r²SCAN on HSE06 geometries gives a ruthenium dopant on a titanium site in rutile titanium(IV) oxide (charge +1, spin 3/2, about D2h symmetry, nucleus: Ti with 6 O at 1.90 to 2.00 Å, 3.01 Å from the atom with the most spin, mean of 2 alike) (remark: hardly checked against measurements for such a metal; in a test radical the isotropic part was over 25% off the all-electron value) a ⁴⁷Ti isotropic hyperfine coupling constant of -3.90 MHz and an A_dip(⁴⁷Ti) (A∥ = A_iso + 2A_dip) of -0.46 MHz. DD-PBE0 on HSE06 geometries predicts that a mercury dopant on a titanium site in tetragonal strontium titanium trioxide [I4/mcm, No. 140] (charge -1, spin 1/2, about C1 symmetry, nucleus: Ti with 6 O at 1.86 to 2.03 Å, 3.95 Å from the atom with the most spin) (remark: this charge is never the stable one; some of the distortion may be the host's own) has a ⁴⁷Ti isotropic hyperfine coupling constant of -8.20 MHz, an A_dip(⁴⁷Ti) (A∥ = A_iso + 2A_dip) of -1.64 MHz, a ⁴⁷Ti QCC of -16.8 MHz and a spin density integrated over the atom's Voronoi cell of 0.014 electrons.